First-principles data

NiCu [P-3m1]; DFT (PBE); computed band gap 0.0 eV